Computed values

According to r²SCAN+rVV10, a neutral Bi vacancy (VBi) in ScBiS₂ (C2/c) has a change of the net moment by a vacancy of 0.00 μB.
At the r²SCAN level, a neutral Ti vacancy in Ti17Ru31Ge16 (I-43m) shows a change of the net moment by a vacancy of 1.78 μB.
According to r²SCAN, a neutral Se vacancy (VSe) in Al₂Ca₄Sb₂Se₃ (P6₃/mmc) has a change of the net moment by a vacancy of 0.00 μB.
At the r²SCAN level, a neutral Ir vacancy in MgFeIr2 (Fm-3m) shows a change of the net moment by a vacancy of -0.42 μB.
According to r²SCAN, a neutral Se vacancy (VSe) in Bi₂Y₂Sr₉Se₉ (C2/m) has a change of the net moment by a vacancy of 0.00 μB.
According to r²SCAN+rVV10, a neutral Te vacancy in KCa2YTe4 (Cmmm) has a change of the net moment by a vacancy of 0.00 μB.
According to r²SCAN+rVV10, a neutral Se vacancy (VSe) in Ra₃Ge₂Si₂Se (Pnma) has a change of the net moment by a vacancy of 0.00 μB.
At the r²SCAN level, a neutral N vacancy (VN) in Al₃Ga₃₂CdN₃₆ (P3m1) shows a change of the net moment by a vacancy of -0.80 μB.